First-principles data

| Formula | Space group | Functional | Density of states within about 0.2 eV of the Fermi level [states/eV per atom] | Shear modulus (Hill average) [GPa] | Young's modulus (Hill average) [GPa] | Poisson's ratio (Hill average) | Longitudinal speed of sound in a polycrystal [km/s] | Transverse speed of sound in a polycrystal [km/s] |
|---|---|---|---|---|---|---|---|---|
| MnCo2 | Cmcm | DFT (r2SCAN) | 1.092 | 160.6 | 409.7 | 0.275 | 7.360 | 4.098 |